According to MACE-MPA-0 (machine-learned potential), Sr2SnPbO6 [I4/m] has a wavenumber of the lowest-lying optical phonon at the Brillouin zone centre (negative if imaginary) of -106.8 cm^-1. According to MACE-MPA-0 (machine-learned potential), MgCaZnO3 [P3m1] has a wavenumber of the lowest-lying optical phonon at the Brillouin zone centre (negative if imaginary) of 79.24 cm^-1. At the MACE-MPA-0 (machine-learned potential) level, LaBiIn2O6 [P-3m1] shows a wavenumber of the lowest-lying optical phonon at the Brillouin zone centre (negative if imaginary) of 40.95 cm^-1. According to SevenNet-0 (machine-learned potential), TiIrAl2 [I4/mmm] (remark: doubtful) has a wavenumber of the lowest-lying optical phonon at the Brillouin zone centre (negative if imaginary) of -75.93 cm^-1. In experiments on unstrained LiNbO3 (R3c), the electronic permittivity is 4.5 (single crystal, at 1060 nm, square of refractive index at 1.06 um) and the refractive index is 2.2 (at 1060 nm, 298 K). According to GGA-PBEsol, ferroelectric LN ((10-10) plane strained biaxially by -0.5%) has a wavenumber of the lowest-lying optical phonon at the Brillouin zone centre (negative if imaginary) of 148.9 cm^-1, a ⟨ε∞⟩ of 5.506 and a directionally averaged long-wavelength refractive index of 2.347. At the PET-OMat-S+D3(BJ) (machine-learned potential) level, ordered In0.5Al0.5As0.5Sb0.5 [P3m1] shows a wavenumber of the lowest-lying optical phonon at the Brillouin zone centre (negative if imaginary) of 34.40 cm^-1. According to GGA-PBEsol, Cs2PdI6 [I4/mmm] ((001) plane strained biaxially by -0.5%) has a wavenumber of the lowest-lying optical phonon at the Brillouin zone centre (negative if imaginary) of 13.16 cm^-1. According to PET-MAD-S 1.6 (machine-learned potential), HfTi2NbN4 [P2/m] has a wavenumber of the lowest-lying optical phonon at the Brillouin zone centre (negative if imaginary) of -130.3 cm^-1. At the MACE-MPA-0 (machine-learned potential) level, KLaHf2O6 [Amm2] shows a wavenumber of the lowest-lying optical phonon at the Brillouin zone centre (negative if imaginary) of -31.70 cm^-1. At the r²SCAN level, In3Te4 [Fd-3m] shows a wavenumber of the lowest-lying optical phonon at the Brillouin zone centre (negative if imaginary) of 24.41 cm^-1. At the PET-MAD-S 1.6 (machine-learned potential) level, ordered Si0.5Ge0.5 [R-3m] shows a wavenumber of the lowest-lying optical phonon at the Brillouin zone centre (negative if imaginary) of 91.00 cm^-1. According to PET-OMat-S+D3(BJ) (machine-learned potential), ordered ZnS0.5Se0.5 [P-4m2] ((110) plane strained biaxially by +1.6%) has a wavenumber of the lowest-lying optical phonon at the Brillouin zone centre (negative if imaginary) of 75.60 cm^-1. According to GGA-PBEsol, AuAl [Fd-3m] (same cell size and shape as LiAl) has a wavenumber of the lowest-lying optical phonon at the Brillouin zone centre (negative if imaginary) of 104.0 cm^-1. At the GFN1-xTB (tight binding) level, InAl2P2As [I-4m2] shows a wavenumber of the lowest-lying optical phonon at the Brillouin zone centre (negative if imaginary) of 58.76 cm^-1. As measured, SiO2 (P42/mnm) has a refractive index of 1.8 (stishovite, at 589 nm, mineral, anisotropic) and a size of the birefringence of 0.027 (stishovite, at 589 nm, uniaxial positive). As measured, SiO2 (amorphous) has an electronic permittivity of 2.13. At the GGA-PBEsol level, rutile-type silicon dioxide shows a wavenumber of the lowest-lying optical phonon at the Brillouin zone centre (negative if imaginary) of 216.7 cm^-1, a ⟨ε∞⟩ of 3.466, a directionally averaged long-wavelength refractive index of 1.862 and an optical birefringence (extraordinary minus ordinary) of 0.045. At the r²SCAN level, Th2N2Te [I4/mmm] shows a wavenumber of the lowest-lying optical phonon at the Brillouin zone centre (negative if imaginary) of 60.66 cm^-1, a ⟨ε∞⟩ of 8.480 and a directionally averaged long-wavelength refractive index of 2.912. According to GFN1-xTB (tight binding), Ga3PAs2 [P3m1] ((0001) plane strained biaxially by -0.75%) has a wavenumber of the lowest-lying optical phonon at the Brillouin zone centre (negative if imaginary) of 46.15 cm^-1. According to MACE-MPA-0 (machine-learned potential), Hf2GeO6 [Immm] has a wavenumber of the lowest-lying optical phonon at the Brillouin zone centre (negative if imaginary) of -221.4 cm^-1. According to GGA-PBE, dhcp Al [P63/mmc] has a wavenumber of the lowest-lying optical phonon at the Brillouin zone centre (negative if imaginary) of 74.41 cm^-1. At the revPBE+D3(BJ) level, wurtzite boron phosphide shows a wavenumber of the lowest-lying optical phonon at the Brillouin zone centre (negative if imaginary) of 218.2 cm^-1. According to PET-MAD-S 1.6 (machine-learned potential), ordered NaMg0.5Zn0.5As [P-4m2] (under biaxial strain of +2% in the (001) plane, other dimensions fixed) has a wavenumber of the lowest-lying optical phonon at the Brillouin zone centre (negative if imaginary) of 91.42 cm^-1. At the MACE-MPA-0 (machine-learned potential) level, LiTlSnSb2 [P-4m2] shows a wavenumber of the lowest-lying optical phonon at the Brillouin zone centre (negative if imaginary) of 33.31 cm^-1. At the SevenNet-0 (machine-learned potential) level, IrMoO5 [Amm2] shows a wavenumber of the lowest-lying optical phonon at the Brillouin zone centre (negative if imaginary) of 81.82 cm^-1. At the r²SCAN+D3(BJ) level, cassiterite (stannic oxide) shows a wavenumber of the lowest-lying optical phonon at the Brillouin zone centre (negative if imaginary) of 112.7 cm^-1. At the GGA-PBE level, CaCdAsBr [P-6m2] shows a wavenumber of the lowest-lying optical phonon at the Brillouin zone centre (negative if imaginary) of 32.61 cm^-1. At the MACE-MPA-0+D3(BJ) (machine-learned potential) level, CdZnSnO4 [Pmc2_1] (remark: doubtful: it relaxed to a cell whose proportions differ from the given one's by over 8%) shows a wavenumber of the lowest-lying optical phonon at the Brillouin zone centre (negative if imaginary) of 31.05 cm^-1. Experiment gives BaTiO3 (P4mm) an electronic permittivity of 5.76 (square of refractive index), a refractive index of 2.4 (perovskite) and a size of the birefringence of 0.056 (single crystal, at 546 nm, 298 K). At the GGA-PBEsol level, tetragonal perovskite barium titanium oxide shows a wavenumber of the lowest-lying optical phonon at the Brillouin zone centre (negative if imaginary) of -117.2 cm^-1, a ⟨ε∞⟩ of 6.202, a directionally averaged long-wavelength refractive index of 2.490 and an optical birefringence (extraordinary minus ordinary) of -0.158. At the SevenNet-l3i5 (machine-learned potential) level, Ba2HfCrO6 [P4/mmm] shows a wavenumber of the lowest-lying optical phonon at the Brillouin zone centre (negative if imaginary) of -268.0 cm^-1. At the GGA-PBE level, ordered Ge0.25Si0.75 [P3m1] ((10-10) plane strained biaxially by -1%) shows a wavenumber of the lowest-lying optical phonon at the Brillouin zone centre (negative if imaginary) of 80.71 cm^-1. According to MACE-MPA-0+D3(BJ) (machine-learned potential), ordered Sc0.4In0.2Al0.4N [R3m] has a wavenumber of the lowest-lying optical phonon at the Brillouin zone centre (negative if imaginary) of 104.7 cm^-1. According to GGA-PBE, BaPb2Ti3O9 [Cmmm] has a wavenumber of the lowest-lying optical phonon at the Brillouin zone centre (negative if imaginary) of -217.6 cm^-1. According to GFN1-xTB (tight binding), ordered Ge0.75Sn0.25 [C2/m] has a wavenumber of the lowest-lying optical phonon at the Brillouin zone centre (negative if imaginary) of 45.84 cm^-1.